First-principles data

Q: What does DFT (r2SCAN) give for one added water molecule, intact or split into two hydroxyls, in amorphous Ga-Zn oxide (Ga:Zn = 1:1) (Fermi level at the conduction band minimum, against water vapour) (remark: a learned potential made the glass; not checked against measurements, and a related check on crystals missed; without dispersion)?
A: The standard deviation over sites beside voids of the formation energy (charge 0, as two hydroxyls) is 0.44 eV and the standard deviation over sites beside voids of the formation energy (charge 0, as a whole molecule) is 0.21 eV.